First-principles data

Calculations on a (101)-oriented surface of Hf2Al3 [Fdd2] with DFT (r2SCAN) yield a r2SCAN E_ads(CH4, molecular) of -0.29 eV.